{"compound": "HfPt₂Se₅Te", "space_group": "Cm, no. 8", "method": "r2SCAN+D3(BJ)", "average distance from the Hf site to its 8 nearest neighbors [Å]": 2.881}